First-principles data

KLi2CuI4 (space group I-42m)
functional: r²SCAN+rVV10
hole mass (in the ab plane): 26 m_e
hole mass (along c): 15 m_e

monoclinic Bi2MgHfO6 (bismuth magnesium hafnium oxide) (space group No. 14)
functional: r2SCAN meta-GGA
hole mass (at 4° from the normal to the ab plane): 1.1 m_e
hole mass (along b): 3.1 m_e
hole mass (at 4° from a): 4.4 m_e

orthorhombic CsP5 (cesium phosphide) (space group No. 26)
functional: r²SCAN+rVV10
hole mass (along c): 2.5 m_e
hole mass (along a): 2.8 m_e
hole mass (along b): 36 m_e

rhombohedral K3Bi3NpSe8 (potassium bismuth neptunium selenide) (space group No. 166)
functional: r²SCAN+rVV10
hole mass (in the ab plane): 1.0 m_e

Tl3Y3NpS8 (space group R-3m)
functional: r²SCAN+rVV10
hole mass (in the ab plane): 0.71 m_e
hole mass (along c): 0.24 m_e

BiTiTaO6 (space group P-31c)
functional: r2SCAN meta-GGA
hole mass (in the ab plane): 0.56 m_e
hole mass (along c): 0.60 m_e

monoclinic Cs3PuCl7 (cesium plutonium chloride) (space group No. 8)
functional: r²SCAN+rVV10
hole mass (at 3° from [101]): 5.4 m_e
hole mass (along b): 24 m_e
hole mass (at 3° from [10−1]): 44 m_e

KEu(SeO3)2 (space group C2/c)
functional: r2SCAN meta-GGA
hole mass (at 17° from a): 2.7 m_e
hole mass (at 17° from the normal to the ab plane): 10 m_e
hole mass (along b): 19 m_e

KYSiSe4 (space group P21)
functional: r²SCAN+rVV10
hole mass (along b): 0.44 m_e
hole mass (at 12° from [10−1]): 4.7 m_e
hole mass (at 5° from [101]): 7.0 m_e

rhombohedral CsTl2InF6 (cesium thallium indium fluoride) (space group No. 166)
functional: r2SCAN meta-GGA
hole mass (in the ab plane): 3.0 m_e

triclinic C8H14O4 (space group No. 1)
functional: r²SCAN+rVV10
hole mass (at 11° from [111]): 3.2 m_e
hole mass (at 4° from [01−1]): 12 m_e
hole mass (at 17° from a): 22 m_e

rhombohedral BaSrNCl (space group No. 166)
functional: r²SCAN+rVV10
hole mass (in the ab plane): 5.4 m_e
hole mass (along c): 36 m_e

Li2TlMnBr6 (space group R-3)
functional: r²SCAN+U+rVV10
hole mass (in the ab plane): 3.3 m_e

rutile manganese(II) fluoride
functional: r²SCAN+U
hole mass (in the ab plane): 20 m_e
hole mass (along c): 1.6 m_e

trigonal Y2Sc4Se9 (yttrium scandium selenide) (space group No. 165)
functional: r²SCAN+rVV10
hole mass (in the ab plane): 0.80 m_e
hole mass (along c): 0.33 m_e

monoclinic K2NaNpO4 (potassium sodium neptunium oxide) (space group No. 10)
functional: r2SCAN meta-GGA
hole mass (along b): 6.3 m_e

triclinic K2C5O9N8 (space group No. 2)
functional: r2SCAN meta-GGA
hole mass (along b): 6.2 m_e

trigonal RbAgAl2Br8 (rubidium silver aluminum bromide) (space group No. 147)
functional: r²SCAN+rVV10
hole mass (in the ab plane): 3.6 m_e
hole mass (along c): 6.7 m_e

monoclinic Cs4CuAgAs2 (cesium copper silver arsenide) (space group No. 12)
functional: r²SCAN+rVV10
hole mass (along b): 0.97 m_e
hole mass (normal to the ab plane): 1.9 m_e
hole mass (along a): 4.0 m_e

triclinic Ca2Cr2O7 (calcium chromium oxide) (space group No. 2)
functional: r²SCAN+U
hole mass (at 10° from c): 2.8 m_e
hole mass (at 11° from [110]): 4.5 m_e
hole mass (at 22° from [1−10]): 11 m_e

(H3O)Cl·5H2O (space group Pbcm)
functional: r²SCAN+rVV10
hole mass (along b): 7.1 m_e
hole mass (along a): 8.7 m_e

monoclinic C7H11N3O5 (space group No. 4)
functional: r²SCAN+rVV10
hole mass (along b): 5.4 m_e
hole mass (at 9° from a): 23 m_e
hole mass (at 9° from the normal to the ab plane): 45 m_e

monoclinic Be2Si2As3P (space group No. 5)
functional: r2SCAN meta-GGA
hole mass (at 19° from a): 0.27 m_e
hole mass (along b): 0.38 m_e
hole mass (at 19° from the normal to the ab plane): 0.59 m_e

Ba4Sn3O10 (space group I4/mmm)
functional: r2SCAN meta-GGA
hole mass (in the ab plane): 4.2 m_e
hole mass (along c): 4.2 m_e

Ca2ScSbO6 (space group C2/m)
functional: r2SCAN meta-GGA
hole mass (along c): 1.5 m_e
hole mass (along b): 1.6 m_e
hole mass (normal to the bc plane): 10 m_e

monoclinic CaCoAs2O7 (space group No. 14)
functional: r²SCAN+U
hole mass (along c): 7.7 m_e
hole mass (along b): 21 m_e

orthorhombic BaCuInS3 (barium copper indium sulfide) (space group No. 63)
functional: r2SCAN meta-GGA
hole mass (along a): 0.85 m_e
hole mass (along c): 3.6 m_e
hole mass (along b): 26 m_e

tetragonal Rb2RhCl2F4 (space group No. 139)
functional: r2SCAN meta-GGA
hole mass (in the ab plane): 4.4 m_e
hole mass (along c): 2.7 m_e

tetragonal Tl2MoBr6 (thallium molybdenum bromide) (space group No. 87)
functional: r²SCAN+U+rVV10
hole mass (in the ab plane): 1.3 m_e
hole mass (along c): 2.3 m_e

orthorhombic SrCaCdBiAs (space group No. 36)
functional: r²SCAN+rVV10
hole mass (along a): 0.085 m_e
hole mass (along b): 0.40 m_e
hole mass (along c): 0.71 m_e

orthorhombic RbVO3 (rubidium metavanadate) (space group No. 57)
functional: r2SCAN meta-GGA
hole mass (along a): 2.6 m_e
hole mass (along c): 15 m_e
hole mass (along b): 22 m_e

monoclinic C6H6ClN3 (space group No. 14)
functional: r²SCAN+rVV10
hole mass (at 10° from a): 1.7 m_e
hole mass (at 10° from the normal to the ab plane): 3.1 m_e
hole mass (along b): 22 m_e